Simulation summary

α-quartz SiO2(10-10) with a vicinal silanol density of 7.6 nm⁻², etch step (*O)3SiF + HF(g) → (*O)2SiF2 + *OH (HF breaking the Si-O back bond), 1.31 nm² surface cell
functional: r²SCAN+rVV10
r(Si–F) (newly formed bond, product): 1.59 Å
r(O–H) (newly formed bond, product): 0.97 Å